First-principles data

Mg$_{2}$Zn$_{11}$ in No. 200 was studied in r²SCAN, where its lightness in the CIE L*a*b* color space equals 90, its a* equals -1, its CIE b* equals -3 and its CIELAB chroma C* equals 3.

LaAgSi in No. 71 was studied in r²SCAN, where its lightness in the CIE L*a*b* color space equals 75, its a* equals -6, its CIE b* equals 6 and its CIELAB chroma C* equals 9.

Within r²SCAN+rVV10, SnBi in No. 44 is found to have a lightness in the CIE L*a*b* color space of 94, an a* of -1, a CIE b* of 2 and a CIELAB chroma C* of 2.

VFeIrAl in No. 216 was studied in r²SCAN, where its lightness in the CIE L*a*b* color space equals 78, its a* equals 3, its CIE b* equals -2 and its CIELAB chroma C* equals 4.